{"compound": "h-boron nitride", "space_group": "P6₃/mmc", "system": "oxygen–vacancy complex (O_{N}–V_{B}), at the measured lattice, charge 0, spin 1, about C2v symmetry, nucleus: B with 3 N at 1.44 to 1.45 Å, 3.7 Å from the atom with the most spin, mean of 2 alike, the lower in isotropic coupling's size of 2 such", "method": "r2SCAN on HSE06 geometries", "remark": "in a test radical the isotropic part was over 25% off the all-electron value", "isotropic ¹¹B hyperfine coupling a [MHz]": 4.93, "axial ¹¹B hyperfine coupling b (A∥ = a + 2b) [MHz]": 0.82}
{"compound": "Lu substituting for W in free-standing monolayer 2H-WSe₂", "method": "dielectric-dependent range-separated hybrid r2SCAN", "remark": "such values missed their lab check", "transition level above valence band (-1/-2) [eV]": 2.05, "transition level below conduction band (-1/-2) [eV]": 0.52, "transition level relative to the vacuum level (-1/-2) [eV]": -3.71}